First-principles data

formula, symmetry, functional, remark, heat of formation [eV atom⁻¹]
NaGeI3, "P21/m, no. 11", LDA, doubtful: it includes the strain energy of another functional's geometry, -0.88
Pt2Cu3, "P63/mmc, no. 194", PET-OMat-S (machine-learned potential), -, 0.29
Ti4IrCo6Ge6, Im-3m, PBE, -, -0.52
Ag2NiSn, "Pm, no. 6", PET-OMat-S (machine-learned potential), -, 0.04